DFT results

Within PBEsol, the band of the antisymmetric Si-C stretch of CH3 bonded to Si (mixed with the rock of CH3 bonded to Si; skeletal bend at Si bonded to two C, N and O; one mode per cell) at the reacting site before the step O-H* + O-SiMe2(NMe2)* → (O)2SiMe2* + HNMe2 (earlier: SiMe2(NMe2)2 binds at O-H and loses NMe2 as HNMe2) on amorphous SiO2 with 4.1 OH per nm² (1.5 nm² cell) (remark: one small patch, and a learned potential made the glass) is found to have an average bond length for the stretching mode of 1.857 Å. Within PBEsol, the band of the Si-O stretch of OH bonded to Si (2 modes per cell) at the reacting site before the step O-H* + Hf(NEtMe)4 → O-Hf(NEtMe)3* + HNEtMe on OH/H-terminated Si(100)-(2×1) (one of each per dimer, all OH on the same side of the dimer row) (cell covering 1.2 square nanometres) is found to have an average bond length for the stretching mode of 1.677 Å.